Simulation summary

Sc₂As in P6̄2m
functional: r2SCAN
Im ε_inter at ħω = 0.5 eV: 41
Im ε_inter at ħω = 0.75 eV: 31
Im ε_inter at ħω = 1 eV: 18
Im ε_inter at ħω = 1.25 eV: 19
Im ε_inter at ħω = 1.5 eV: 22
Im ε_inter at ħω = 2 eV: 14

Ba3Pt3Ga8 in Immm
functional: r2SCAN
ΔEf: -0.65 eV atom⁻¹